According to r2SCAN, a (105) slab of Co₂Th (I4₁/amd, no. 141) has a surface energy of 1.6 J/m2.
At the r2SCAN level, the (012) surface of Fe2Ni (Pnma) shows a surface energy of 2.5 J/m2.
According to r2SCAN, a (111) slab of Mn₃Ge (Pm3̄n, no. 223) has a surface energy of 1.2 J/m2.
According to r²SCAN+rVV10, the (0001) surface of Sr2AgHgSnBi (P3m1) has a surface energy of 0.9 J/m2.
According to r2SCAN, a (112̄3) slab of Mo₃NiLi₂N₆ (P6₃/mcm, no. 193) has a surface energy of 1.8 J/m2.
According to r2SCAN, a (102) slab of ZnHgBe₄P₄ (P4̄m2, no. 115) has a surface energy of 0.5 J/m2.
At the r2SCAN level, the (100) surface of SrCa2LaMnFeNb2O12 (Cc) shows a surface energy of 1.0 J/m2.
According to r2SCAN, a (101) slab of Co₈Cu₉Se₁₆ (I4̄2m, no. 121) has a surface energy of 0.5 J/m2.
According to r2SCAN, a (121) slab of InHg₆AgSi₄O₄F₂₄ (P1, no. 1) has a surface energy of 0.3 J/m2.
According to r2SCAN, the (001) surface of Mn4Al3Si5 (P4mm) has a surface energy of 1.6 J/m2.
At the r²SCAN+rVV10 level, a (0001) slab of Mg₃Sb₂S (P6̄m2, no. 187) (remark: perhaps lowered by a distortion) shows a surface energy of 0.4 J/m2.
According to r²SCAN+rVV10, a (110) slab of BiIn₂Sb (Cmmm, no. 65) (remark: perhaps lowered by a distortion) has a surface energy of 0.3 J/m2.
According to r2SCAN, a (100) slab of SnPtY (Pnma, no. 62) has a surface energy of 1.3 J/m2.
At the r2SCAN level, the (101) surface of Na2CdZnBr4 (I-42m) (remark: perhaps lowered by a distortion) shows a surface energy of 0.0 J/m2.
According to PBEsol, a (112) slab of Mn₂MoC (Cmcm, no. 63) (without spin polarization) has a surface energy of 3.0 J/m2.
At the r2SCAN level, a (100) slab of AlInN₂ (Pna2₁, no. 33) shows a surface energy of 1.9 J/m2.
At the r2SCAN level, a (151) slab of NiTaB (Pmmn, no. 59) (without spin polarization) shows a surface energy of 3.1 J/m2.
At the r2SCAN level, a (21̄1̄1) slab of Cr₂Se₃ (P3̄1c, no. 163) shows a surface energy of 0.8 J/m2.
According to r2SCAN, a (110) slab of MoIr₂O₆ (P4₂/mnm, no. 136) has a surface energy of 1.3 J/m2.
At the r2SCAN level, the (11-1) surface of Pb2MgIrO6 (C2/m) shows a surface energy of 0.9 J/m2.
According to r2SCAN, a (001) slab of Ti₂HfO (Cmmm, no. 65) has a surface energy of 2.5 J/m2.
At the r2SCAN level, a (0001) slab of Sc₂AgNaSe₄ (R3̄m, no. 166) (remark: may be polar) shows a surface energy of 1.1 J/m2.
According to r2SCAN, a (011) slab of CsK₄BaMg₈Ga₈(NO)F₄₈·2H₂O (P1, no. 1) has a surface energy of 0.6 J/m2.
According to r²SCAN+rVV10, a (001) slab of Sn₂Fe₄NbZr (P4/mmm, no. 123) has a surface energy of 1.9 J/m2.
At the r2SCAN level, a (210) slab of RuAlSr₂O₆ (Fm3̄m, no. 225) shows a surface energy of 1.5 J/m2.
According to r2SCAN, the (110) surface of CoRhIn2 (Fm-3m) has a surface energy of 1.2 J/m2.
According to r2SCAN, a (011̄8) slab of NiTiGe (R3m, no. 160) (without spin polarization) has a surface energy of 2.2 J/m2.
According to r²SCAN+rVV10, a (001) slab of NO₂ (Pnma, no. 62) has a surface energy of 0.1 J/m2.
According to r2SCAN, a (111̄) slab of PtCr (C2/m, no. 12) has a surface energy of 1.6 J/m2.
At the r2SCAN level, a (0001) slab of SrBa₆Br₁₄ (R3̄, no. 148) shows a surface energy of 0.2 J/m2.
At the r²SCAN+rVV10 level, the (100) surface of Cd8Te7Se (F-43m) shows a surface energy of 0.5 J/m2.
At the r²SCAN+U level, the (10-17) surface of Ni2FeRuO6 (R3) shows a surface energy of 1.3 J/m2.